Calculated properties

Q: What does HSE06 give for CrB-type YGe (Cmcm) (+1.6% biaxial strain in the (001) plane)?
A: The calculated band gap E_g is 0.0 eV.
Measurements on unstrained YGe (Cmcm) find a band gap of 0 eV (metallic, no gap).

Q: What does PBEsol give for CaGd2InS (calcium gadolinium indium sulfide) (P4/mmm) (remark: not the ground state)?
A: The calculated band gap E_g is 0.0 eV.

Q: What does r²SCAN give for Br3Cl3LiNa5 (P1)?
A: The calculated band gap E_g is 4.9 eV.

Task: estimate the BEEF-vdW result for the Ti-Ni-Cu compound Ti3NiCu8 (P-3m1).
Answer: calculated band gap E_g 0.0 eV

Q: What does rVV10 give for AlBr2Cl (P1)?
A: The calculated band gap E_g is 3.5 eV.

Task: estimate the HSE06 result for the W-Pt-Ni compound WPt2Ni (P4/mmm).
Answer: calculated band gap E_g 0.0 eV

Q: What does HSE06 give for SrCuGaN (strontium copper gallium nitride) (P4/nmm)?
A: The calculated band gap E_g is 0.0 eV.

Task: estimate the r²SCAN result for the Mg-Sr-Zn compound MgSr2Zn (Fm-3m) (same cell size and shape as MgLa2Zn).
Answer: calculated band gap E_g 0.0 eV

Q: What does LDA give for Pt3SSe2Te3 (P3m1) (+1% uniaxial strain along [1-100])?
A: The calculated band gap E_g is 0.0 eV.

Task: estimate the HLE17 result for Al4TiO8 (aluminum titanium oxide) (C2/m).
Answer: calculated band gap E_g 2.6 eV

Task: estimate the SCAN result for Ba2FeO6Sb (Fm-3m) (remark: not the ground state).
Answer: calculated band gap E_g 1.3 eV

Q: What does r²SCAN give for NS (P2_1/c) (under 1.5 GPa) (remark: doubtful: a label or description may not fit the structure that was computed)?
A: The calculated band gap E_g is 2.4 eV.

Q: What does HSE06 give for Pb6S3Se2Te (C2/m)?
A: The calculated band gap E_g is 0.8 eV.

Task: estimate the GAM result for the Ti-Nb-Ni-Zn compound TiNbNi2Zn2 (P-3m1) (under 20 GPa).
Answer: calculated band gap E_g 0.0 eV

Q: What does HSE06 give for YScAu2Ge2 (yttrium scandium gold germanide) (P3m1) (ε_biax = +1.6% in the (0001) plane)?
A: The calculated band gap E_g is 0.0 eV.

Task: estimate the RS-DDH result for AgAu2TeSe3I (Cm).
Answer: calculated band gap E_g 1.3 eV